HSE gives the (10-10) face of LaAu2ZnGa2 intermetallic (P-3m1) (11.4 Å thick layer) a density of states within about 0.2 eV of the Fermi level of 0.442 states/eV per atom.

HSE gives Pd3NiCu2 intermetallic (P4/mmm) a density of states within about 0.2 eV of the Fermi level of 0.370 states/eV per atom, a spin polarisation near the Fermi level of -54.08 % and a largest spin moment on one atom of 1.179 μB.

GGA-PBEsol predicts that a (100) slab of Y2Zn2Al intermetallic (approximately 10 Å thick, indexed in the ordered unit cell, with Sc on the outermost Y sites) has a density of states within about 0.2 eV of the Fermi level of 0.905 states/eV per atom.

GGA-PBEsol gives the (11-20) face of Ti3Cu4Al2 intermetallic (P-3m1) (4.2 Å thick layer) a density of states within about 0.2 eV of the Fermi level of 0.995 states/eV per atom, a spin polarisation near the Fermi level of -11.91 % and a largest spin moment on one atom of 0.521 μB.

vdW-DF3-opt1 predicts that TiRhPtAu intermetallic (I-4m2) has a density of states within about 0.2 eV of the Fermi level of 0.526 states/eV per atom and a mean Fermi velocity of 4.192 10⁵ m/s.

rVV10 gives an isolated sheet of NbCrS5 (niobium chromium sulfide) (P21/m) (2-layer stack) a density of states within about 0.2 eV of the Fermi level of 0.329 states/eV per atom, a spin polarisation near the Fermi level of 66.73 % and a largest spin moment on one atom of 2.447 μB.

DFT-LDA gives a (100) slab of SrAuBi2 intermetallic (approximately 7 Å thick, indexed in the ordered unit cell, with Ba on the outermost Sr sites) (remark: doubtful) a density of states within about 0.2 eV of the Fermi level of 0.600 states/eV per atom.

r²SCAN predicts that the (10-11) face of Pd2Sn4Sb (palladium tin antimonide) (R-3m) (7.7 Å thick layer) has a density of states within about 0.2 eV of the Fermi level of 0.481 states/eV per atom.

rev-vdW-DF2 predicts that the (100) face of Ti2Pt intermetallic (I4/mmm) (6.3 Å thick layer) has a density of states within about 0.2 eV of the Fermi level of 1.140 states/eV per atom.

GGA-PBEsol predicts that the (101) surface of AgCu9 (P4/m) (12.2 Å film) (remark: doubtful) has a density of states within about 0.2 eV of the Fermi level of 0.297 states/eV per atom.

GGA-PBEsol gives the (110) face of ZrNiBi intermetallic (F-43m) (8.8 Å thick layer) a density of states within about 0.2 eV of the Fermi level of 0.542 states/eV per atom.

GGA-PBEsol predicts that the La5P4As(001) surface (Immm) (10.6 Å thick layer) has a density of states within about 0.2 eV of the Fermi level of 0.364 states/eV per atom.

optB88-vdW predicts that the (101) face of Hf4CuGa intermetallic (P4/mcc) (8.1 Å thick layer) has a density of states within about 0.2 eV of the Fermi level of 0.983 states/eV per atom.

r2SCAN-L gives NpSb (Fm-3m) a density of states within about 0.2 eV of the Fermi level of 1.979 states/eV per atom, a mean Fermi velocity of 0.911 10⁵ m/s, a spin polarisation near the Fermi level of 91.73 % and a largest spin moment on one atom of 3.782 μB. When it is measured, the ordered moment is 2.5 μB (for Np, 4.2 K).

r²SCAN predicts that the (11-20) face of Hf2GaN (hafnium gallium nitride) (R3m) (4.8 Å thick layer) has a density of states within about 0.2 eV of the Fermi level of 0.598 states/eV per atom.

HISS gives the (11-20) face of Au6AgSn8 intermetallic (R-3) (8.1 Å thick layer) (remark: doubtful) a density of states within about 0.2 eV of the Fermi level of 0.321 states/eV per atom.

HSE predicts that the (11-20) face of LaAuGe (lanthanum gold germanide) (P-6m2) (8.8 Å thick layer) has a density of states within about 0.2 eV of the Fermi level of 0.474 states/eV per atom.

HSEsol predicts that the (101) face of Zr5AlPb2 intermetallic (I4/mcm) (12.3 Å thick layer) has a density of states within about 0.2 eV of the Fermi level of 0.705 states/eV per atom.

HSE gives the (110) surface of Sr2MgAg (P4/mmm) (5.5 Å film) (remark: doubtful) a density of states within about 0.2 eV of the Fermi level of 0.915 states/eV per atom.

GGA-PBEsol predicts that the SnZr4C2Se(11-20) surface (P-6m2) (5.1 Å thick layer) has a density of states within about 0.2 eV of the Fermi level of 0.590 states/eV per atom.

HSE gives the (100) surface of SrPd2GaSi (P4/nmm) (8.6 Å film) (remark: doubtful) a density of states within about 0.2 eV of the Fermi level of 0.491 states/eV per atom.

optB88-vdW gives the (010) face of NbPdSi (niobium palladium silicide) (Pnma) (3.7 Å thick layer) a density of states within about 0.2 eV of the Fermi level of 0.802 states/eV per atom.

GGA-PBEsol gives the (010) surface of Hf4Zr2CN5 (C2/m) (4.8 Å film) a density of states within about 0.2 eV of the Fermi level of 0.548 states/eV per atom.

HSE gives the (10-10) surface of MgYAu2 (P63/mmc) (12.0 Å film) (remark: doubtful) a density of states within about 0.2 eV of the Fermi level of 0.422 states/eV per atom.

r²SCAN predicts that the (110) face of RhPt4Al5 intermetallic (P4/m) (19.1 Å thick layer) has a density of states within about 0.2 eV of the Fermi level of 0.350 states/eV per atom.

DFT-LDA gives the (010) face of Cu7Zn2Ga2 intermetallic (Imm2) (10.8 Å thick layer) a density of states within about 0.2 eV of the Fermi level of 0.288 states/eV per atom.

GGA-PBEsol gives a (100) slab of BaZn2InSn intermetallic (approximately 9 Å thick, indexed in the ordered unit cell, with Tl on the outermost In sites) (remark: doubtful) a density of states within about 0.2 eV of the Fermi level of 0.446 states/eV per atom.

r²SCAN gives the (10-10) surface of Mo2PtC (P-3m1) (7.5 Å film) a density of states within about 0.2 eV of the Fermi level of 0.614 states/eV per atom.

HISS predicts that YPd2Sn intermetallic (P63/mmc) has a density of states within about 0.2 eV of the Fermi level of 0.366 states/eV per atom.

GGA-PBEsol predicts that the (10-10) face of Mg3Y4Bi intermetallic (R-3m) (7.7 Å thick layer) has a density of states within about 0.2 eV of the Fermi level of 1.171 states/eV per atom.

r2SCAN+SOC gives the (101) face of Ti5Rh4Pt intermetallic (P4/mmm) (11.4 Å thick layer) a density of states within about 0.2 eV of the Fermi level of 0.923 states/eV per atom.

r2SCAN+SOC gives the (101) surface of Ca3Ag2Zn (P4/mmm) (13.8 Å film) a density of states within about 0.2 eV of the Fermi level of 0.615 states/eV per atom.